When monoclinic YInGa4N6 (Cm, monoclinic) ((010) in-plane biaxial strain of +3.6%) is calculated with GFN1-xTB (tight binding), the energy relative to the unstrained cell is 15.57 meV/atom and the mean in-plane stress, positive in tension is 5.372 GPa.